crystal  space group  case  functional  result
LaGdTa2O8  P-1  (2,2) superlattice  DFT-PBEsol  calculated band gap 3.40 eV
Ni2Pd2Si  Cmmm  1 + 1 superlattice  DFT (r2SCAN)  energy of formation -0.26 eV per atom